{"formula": "amorphous phase of Si₂N₂O", "case": "reaction Si-N + HF → Si-F + H-N of one molecule with one Si-N bond, at one 1.75 Å bond picked as typical, with the attacked Si bonded to 2 O and 2 N, and the leaving N to 3 Si at angles of 131° and 132° to the bond, at the transition state", "xc": "r²SCAN+rVV10", "remark": "a learned potential made the glass", "distance from the attacked Si to the leaving N [Å]": 1.94, "distance from the attacked Si to the molecule's F [Å]": 1.94, "distance from the molecule's F to the transferred H [Å]": 1.30, "distance from the leaving N to the transferred H [Å]": 1.15}
{"formula": "fluorinated β-phase Ga₂O₃(010) with 11.6 F per square nanometre", "case": "reaction Ga* + 3 F* + TMEDA(g) → Ga vacancy + GaF3(TMEDA)(g) (TMEDA = tetramethylethylenediamine) at a top Ga atom (originally bonded to 3 F and 2 O), lateral cell area of 1.37 nm²", "xc": "HSE06-D3(BJ)//r²SCAN+rVV10", "remark": "not checked against measurements; the surface is metastable, as it has a lower form", "overall reaction energy per atom removed [eV]": 2.25}
{"formula": "GaInO₄Zn", "sg": "P2/m", "case": "silver substitutional on gallium, ordered cations, spin moment of 1 μB in the -1 charge state and 0 μB in the -2 charge state", "xc": "HSE06 hybrid DFT", "remark": "such barriers missed their lab check, and real ones can be far lower", "classical capture barrier from the configuration-coordinate curves (electron capture at charge -1) [eV]": 0.16, "Marcus capture barrier (electron capture at charge -1) [eV]": 0.16, "Marcus capture barrier (hole capture at charge -2) [eV]": 0.47}
{"formula": "adsorbed C₂H₂ on Pt(111)", "xc": "rev-vdW-DF2", "remark": "this method missed its lab check", "adsorption energy (negative if bound) [eV]": -2.70, "formation energy (against CH4(g) and H2(g)) [eV]": 1.80}